{"compound": "electron-attachment-induced SiH₃ loss from gas-phase Al(SiH₃)₂ giving Al(SiH₃)⁻", "method": "ωB97M-V//ωB97X-D3(BJ)", "remark": "not checked against measurements", "thermodynamic energy threshold E_thr at 0 K [eV]": 0.98}
{"compound": "the gas-phase dissociative electron attachment e⁻ + PMe2(NCO) → PMe2 + NCO⁻", "method": "ωB97M-V//ωB97X-D3(BJ)", "remark": "not checked against measurements", "thermodynamic energy threshold E_thr at 0 K [eV]": 0.43}
{"compound": "dissociative attachment process e + AlCl₂(OCH₂CF₃) → Cl⁻ + AlCl(OCH₂CF₃) in the gas phase", "method": "ωB97M-V//ωB97X-D3(BJ)", "remark": "not checked against measurements", "thermodynamic energy threshold E_thr at 0 K [eV]": 1.62}
{"compound": "the gas-phase dissociative ionization e⁻ + GeMe3(vinyl) → GeMe3⁺ + C2H3 + 2 e⁻", "method": "B2GP-PLYP-D3(BJ)//ωB97X-D3(BJ)", "remark": "not checked against measurements", "thermodynamic energy threshold E_thr at 0 K [eV]": 10.06}
{"compound": "gas-phase dissociative electron attachment e⁻ + Ru(MeCp)2 → Ru(MeCp) + MeCp⁻", "method": "r2SCAN-D4//ωB97X-D3(BJ)", "remark": "not checked against measurements", "thermodynamic energy threshold E_thr at 0 K [eV]": 4.29}
{"compound": "SiF(NCO)⁺ formation from gas-phase SiF₂(NCO) (e⁻ + SiF₂(NCO) → SiF(NCO)⁺ + F + 2e⁻)", "method": "B2GP-PLYP-D3(BJ)//ωB97X-D3(BJ)", "remark": "not checked against measurements", "thermodynamic energy threshold E_thr at 0 K [eV]": 14.36}
{"compound": "the gas-phase dissociative ionization e⁻ + Si2F6 → SiF3SiF2 + F⁺ + 2 e⁻", "system": "parent molecule: hexafluorodisilane", "method": "CCSD(T)//ωB97X-D3(BJ)", "remark": "not checked against measurements", "thermodynamic energy threshold E_thr at 0 K [eV]": 24.23}
{"compound": "gas-phase dissociative ionization e⁻ + P(vinyl)2 → P(vinyl) + C2H3⁺ + 2 e⁻", "method": "PBE0-D3(BJ)//ωB97X-D3(BJ)", "remark": "not checked against measurements", "thermodynamic energy threshold E_thr at 0 K [eV]": 11.97}
{"compound": "AlH₂⁺ formation from gas-phase AlH₂Cl (e⁻ + AlH₂Cl → AlH₂⁺ + Cl + 2e⁻)", "method": "r2SCAN-D4//ωB97X-D3(BJ)", "remark": "not checked against measurements", "thermodynamic energy threshold E_thr at 0 K [eV]": 12.34}
{"compound": "gas-phase dissociative electron attachment e⁻ + SnH3Et → SnH3⁻ + C2H5", "method": "CCSD(T)//ωB97X-D3(BJ)", "remark": "not checked against measurements", "thermodynamic energy threshold E_thr at 0 K [eV]": 0.88}
{"compound": "gas-phase dissociative electron attachment e⁻ + InMe(hfac) → InMe + hfac⁻", "system": "hfac: hexafluoroacetylacetonato", "method": "r2SCAN-D4//ωB97X-D3(BJ)", "remark": "not checked against measurements", "thermodynamic energy threshold E_thr at 0 K [eV]": -1.11}
{"compound": "gas-phase dissociative electron attachment e⁻ + Ni(OH)(Me-amd) → Ni(Me-amd) + OH⁻", "system": "Me-amd: N,N'-dimethylacetamidinato", "method": "B2GP-PLYP-D3(BJ)//ωB97X-D3(BJ)", "remark": "not checked against measurements", "thermodynamic energy threshold E_thr at 0 K [eV]": 1.69}
{"compound": "MoCl₂Br₂⁺ formation from gas-phase MoCl₂Br₃ (e⁻ + MoCl₂Br₃ → MoCl₂Br₂⁺ + Br + 2e⁻)", "method": "PBE0-D3(BJ)//ωB97X-D3(BJ)", "remark": "not checked against measurements", "thermodynamic energy threshold E_thr at 0 K [eV]": 9.84}
{"compound": "dissociative (e,2e) reaction of gas-phase GeI leading to I⁺ and atomic Ge", "method": "r2SCAN-D4//ωB97X-D3(BJ)", "remark": "not checked against measurements; an atom's spin-orbit lowering may be too small", "thermodynamic energy threshold E_thr at 0 K [eV]": 13.40}
{"compound": "WCl₄⁻ + O dissociation channel of electron attachment to an isolated WOCl₄ molecule", "method": "B2GP-PLYP-D3(BJ)//ωB97X-D3(BJ)", "remark": "not checked against measurements", "thermodynamic energy threshold E_thr at 0 K [eV]": 4.30}
{"compound": "gas-phase dissociative electron attachment e⁻ + Sb(NMe2) → Sb⁻ + NMe2", "method": "r2SCAN-D4//ωB97X-D3(BJ)", "remark": "not checked against measurements; a ground state's spin is unsure", "thermodynamic energy threshold E_thr at 0 K [eV]": 0.70}
{"compound": "gas-phase dissociative ionization e⁻ + ZnCl2(py) → ZnCl2 + pyridine⁺ + 2 e⁻", "system": "py: pyridine", "method": "ωB97M-V//ωB97X-D3(BJ)", "remark": "not checked against measurements", "thermodynamic energy threshold E_thr at 0 K [eV]": 10.21}
{"compound": "the gas-phase dissociative ionization e⁻ + WFCl5 → WCl5 + F⁺ + 2 e⁻", "method": "ωB97M-V//ωB97X-D3(BJ)", "remark": "not checked against measurements", "thermodynamic energy threshold E_thr at 0 K [eV]": 21.01}
{"compound": "gas-phase ion-pair formation e⁻ + RuCpEt → RuEt⁺ (rearranged) + Cp⁻ + e⁻", "method": "B2GP-PLYP-D3(BJ)//ωB97X-D3(BJ)", "remark": "not checked against measurements", "thermodynamic energy threshold E_thr at 0 K [eV]": 9.42}
{"compound": "gas-phase reaction e + RhCl(CO)₃ → Rh(CO)₃ + Cl⁺ + 2e", "method": "PBE0-D3(BJ)//ωB97X-D3(BJ)", "remark": "not checked against measurements", "thermodynamic energy threshold E_thr at 0 K [eV]": 16.58}
{"compound": "gas-phase dissociative ionization e⁻ + In(dmp) → In⁺ + dmp + 2 e⁻", "system": "dmp: 3-dimethylaminopropyl", "method": "ωB97M-V//ωB97X-D3(BJ)", "remark": "not checked against measurements", "thermodynamic energy threshold E_thr at 0 K [eV]": 8.23}
{"compound": "gas-phase dissociative ionization e⁻ + YCl3(OMe2) → YCl2(OMe2)⁺ + Cl + 2 e⁻", "method": "ωB97M-V//ωB97X-D3(BJ)", "remark": "not checked against measurements", "thermodynamic energy threshold E_thr at 0 K [eV]": 11.06}
{"compound": "gas-phase dissociative ionization e⁻ + GeCl3(acac) → GeCl3 + acac⁺ (rearranged) + 2 e⁻", "system": "acac: acetylacetonato", "method": "B2GP-PLYP-D3(BJ)//ωB97X-D3(BJ)", "remark": "not checked against measurements", "thermodynamic energy threshold E_thr at 0 K [eV]": 11.47}
{"compound": "the gas-phase dissociative electron attachment e⁻ + Hthd → (CH3)3CCCHC(O)C(CH3)3 + OH⁻", "system": "parent molecule: 2,2,6,6-tetramethyl-3,5-heptanedione (enol)", "method": "r2SCAN-D4//ωB97X-D3(BJ)", "remark": "not checked against measurements", "thermodynamic energy threshold E_thr at 0 K [eV]": 3.40}
{"compound": "the gas-phase dissociative electron attachment e⁻ + SnCl3(NHtBu) → SnCl3⁻ + NHtBu", "method": "PBE0-D3(BJ)//ωB97X-D3(BJ)", "remark": "not checked against measurements", "thermodynamic energy threshold E_thr at 0 K [eV]": -1.26}
{"compound": "gas-phase electron-impact dissociative ionization SnOI₂ + e⁻ → SnOI⁺ (rearranged) + I + 2e⁻", "method": "PBE0-D3(BJ)//ωB97X-D3(BJ)", "remark": "not checked against measurements", "thermodynamic energy threshold E_thr at 0 K [eV]": 9.49}
{"compound": "gas-phase reaction e + LaH₂(OH) → LaH(OH) + H⁺ + 2e", "method": "PBE0-D3(BJ)//ωB97X-D3(BJ)", "remark": "not checked against measurements", "thermodynamic energy threshold E_thr at 0 K [eV]": 16.36}
{"compound": "gas-phase dissociative electron attachment e⁻ + GaMe2(PH3) → GaMe(PH3) + CH3⁻", "method": "ωB97M-V//ωB97X-D3(BJ)", "remark": "not checked against measurements", "thermodynamic energy threshold E_thr at 0 K [eV]": 1.43}
{"compound": "gas-phase ion-pair formation e⁻ + ZrCl4(py) → ZrCl3(py)⁺ + Cl⁻ + e⁻", "system": "py: pyridine", "method": "PBE0-D3(BJ)//ωB97X-D3(BJ)", "remark": "not checked against measurements", "thermodynamic energy threshold E_thr at 0 K [eV]": 6.76}
{"compound": "the gas-phase dissociative electron attachment e⁻ + SiI → Si + I⁻", "method": "r2SCAN-D4//ωB97X-D3(BJ)", "remark": "not checked against measurements", "thermodynamic energy threshold E_thr at 0 K [eV]": 0.13}
{"compound": "gas-phase reaction e + TaHF → TaH + F⁺ + 2e", "method": "r2SCAN-D4//ωB97X-D3(BJ)", "remark": "not checked against measurements; includes a large, rough spin-orbit shift; a ground state's spin is unsure", "thermodynamic energy threshold E_thr at 0 K [eV]": 24.04}
{"compound": "gas-phase ion-pair formation e⁻ + Hf(NMe2)(OEt) → Hf(OEt)⁺ + NMe2⁻ + e⁻", "method": "r2SCAN-D4//ωB97X-D3(BJ)", "remark": "not checked against measurements", "thermodynamic energy threshold E_thr at 0 K [eV]": 9.20}